DFT results

compound, symmetry, system, observed, functional, remark, result
ScInAl2O6, R3, -, -, r²SCAN, -, theoretical band gap 4.16 eV
BiAlSb2Te6, R3m, -, -, DFT-LDA, -, mean atomic volume 30.3 Å³/atom
wurtzite LiF, P6_3mc, -, LiF (Fm-3m): refractive index = 1.394; LiF (phase not stated): electronic permittivity = 1.96 (4 K), DFT-LDA, -, lowest zone-center optical phonon frequency (negative if imaginary) 153.2 1/cm; average high-frequency dielectric constant 1.937; direction-averaged n(0) 1.392; refractive index difference ne − no 0.007
Ag2CuSn, P-6m2, in the Pd2CuSn lattice, -, GGA-PBEsol, -, DOS within ~0.2 eV of EF 0.405 states/eV per atom
RuCoSi4, R-3m, -, -, GGA-PBE, -, unit cell dimension a 3.758 angstrom; lattice parameter c 20.55 angstrom; crystal density 5.398 g/cm3; avg. NN distance rNN 2.324 angstrom; minimum distance from Co to its nearest neighbors 2.272 angstrom; longest Co bond length in the first coordination shell 2.335 angstrom
PtCuSn2, P-3m1, -, -, r²SCAN, doubtful: it includes the strain energy of another functional's geometry, E_form -0.33 eV/atom
K6InAuS4, R-3, -, -, PET-OMat-S (machine-learned potential), without LO-TO splitting, ω_max(Γ) 301 1/cm
MgCdZn2O4, Cm, -, -, DFT-LDA, -, hole eff. mass (directional harmonic avg.) 0.445 m0
SnGeSe4, -, sheet, -, GGA-PBEsol, -, unit cell dimension a 3.690 angstrom; lattice parameter b 6.390 angstrom; avg. NN distance rNN 2.590 angstrom; thickness between the outermost atoms 3.121 angstrom; minimum distance from Ge to its nearest neighbors 2.561 angstrom; longest Ge bond length in the first coordination shell 2.586 angstrom
GaVC2, Cm, -, -, PET-OMAD-S (machine-learned potential), -, lowest zone-center optical phonon frequency (negative if imaginary) 74.45 1/cm
NiSi, Pmmn, under 8 GPa, -, GGA-PBEsol, -, DOS within ~0.2 eV of EF 0.262 states/eV per atom; average vF 5.974 10⁵ m/s
CrN, I4/mmm, "under biaxial strain of +2.4% in the (001) plane, other dimensions fixed", -, DFT-LDA, -, net magnetic moment μ 0.00 μB per atom
dhcp Al, P63/mmc, -, -, WC+SOC, -, DOS within ~0.2 eV of EF 0.412 states/eV per atom
TlGa3AlAs5, R3m, -, -, PET-MAD-S 1.6+D3(BJ) (machine-learned potential), without LO-TO splitting, ω_max(Γ) 371 1/cm
NaScZn4As4, P2/m, -, -, r²SCAN, -, lowest zone-center optical phonon frequency (negative if imaginary) 64.69 1/cm
O3-NaRuO2, -, -4.5% uniaxial deformation along [0001], -, r²SCAN, -, maximum spin magnetic moment on a single atom 0.834 Bohr magnetons
tetragonal zircon BiVO4, -, under 6 GPa, "BiVO4 (monoclinic scheelite) at ambient pressure: static permittivity = 68 (ceramic, at microwave frequency)", GGA-PBEsol, -, εs 24.9
Hf2NbN3, Cmmm, -, -, r²SCAN, -, E_form -1.73 eV/atom
ordered Si0.5Ge0.25Sn0.25, R3m, -, -, GGA-PBE, -, mean atomic volume 24.9 Å³/atom
Sr2TiMnO6, P4/mmm, "under biaxial strain of +1.6% in the (001) plane, other dimensions fixed", -, GGA-PBE, not the ground state, theoretical band gap 0.00 eV
FePd, P63/mmc, -, -, GGA-PBE, without LO-TO splitting, ω_max(Γ) 228 1/cm
Pt3Se4Te2, P-3m1, -, -, DFT-LDA, "doubtful: the k-mesh, or the interpolation on it, may be too coarse", DOS within ~0.2 eV of EF 0.317 states/eV per atom
Zr2N, P42/mnm, -1.5% biaxial strain in the (001) plane, -, PET-OMat-S (machine-learned potential), -, energy relative to the unstrained structure 7.218 meV per atom; average of the two in-plane principal stresses (tension taken as positive) -4.492 GPa
double perovskite Cs2AgInBr6, -, under 1.5 GPa, -, SevenNet-l3i5 (machine-learned potential), -, mean atomic volume 33.4 Å³/atom